Calculated properties

crystal, system, functional, remark, energy referenced to the polar Pca21 structure [meV per formula unit]
"monoclinic Hf0.5Zr0.5O2 (P21/c) alloyed with La and P at 3.12% and 3.12% of the metal sites, respectively", "fully relaxed Hf15Zr15LaPO64 supercell, one special quasi-random structure", PBEsol, not checked against measurements, -32.6
Pr-doped antipolar orthorhombic Pbca HfO2 with 12.5% Pr on the cation sites and 3.12% charge-compensating O vacancies on the O sites, "fully relaxed Hf28Pr4O62 supercell, one special quasi-random structure", LDA, not checked against measurements; the polar phase is strongly distorted, -0.5